DFT results

With HSE06, on the structure from r2SCAN, of the electrons alone, at long wavelengths, we obtain for gadolinium orthoborate (Pnma) a birefringence of 0.080 and a refr. index of 1.859. In the lab, GdBO3 (phase not stated) shows a refractive index of 1.822 (at 589 nm, middle principal value). With LDA, we obtain for the (101) Ni2PtSi6 surface (Immm) (spin polarization neglected) a surface formation energy of 1.13 J m⁻². Calculations on Sm6Ge3Se14 (P3) with HSE06 (remark: 4f levels left out) yield a calculated band-gap energy of 1.71 eV. Calculations on RaSr2(O2)3 (C2/c) with r2SCAN yield a net magnetic moment μ of 0.00 μB per atom. Calculations on VTcO3 (R32) with r2SCAN+U yield a net magnetic moment μ of 0.00 μB per atom. With r2SCAN, we obtain for NaSn2I4Br (Cmcm) a shear modulus of 5 GPa and a modulus of elasticity of 14 GPa. With r2SCAN, we obtain for the (02-21) trimeric sulfur trioxide surface (R3m) a surface formation energy of 0.03 J m⁻². Calculations on the (112) surface of Mn3Co4Al (I4/mmm) with r2SCAN yield a surface formation energy of 2.32 J m⁻². With r2SCAN+U+rVV10, we obtain for Mn13(As6O12)2(OH)14 (P-1) (remark: the magnetic order is undecided) a maximum local magnetic moment of 4.28 Bohr magnetons, a magnetic polarization J of 0.05 T and a ferromagnetic stabilization energy relative to the lowest competing magnetic order of -5 meV per magnetic atom. With r2SCAN, we obtain for Zr3NiSi3 (Pnma) (spin polarization neglected) a calculated band-gap energy of 0.00 eV. With r2SCAN, we obtain for Mg2C3 (Pnnm) an electron DOS mass of 0.92 mₑ, a density of states effective mass of holes mdh of 2.91 mₑ, a minimum CB to CB+1 separation ΔE_min around the CBM of 0.00 eV, a m*e along the lightest axis of 0.39 mₑ, a largest principal value of the conduction-band effective mass tensor of 0.72 mₑ and an energy of the lowest opposite-spin conduction state above the conduction band minimum of 0.00 eV. Calculations on CoRu (Pmma) with r2SCAN yield a cell volume per atom of 12.1 Å³/atom.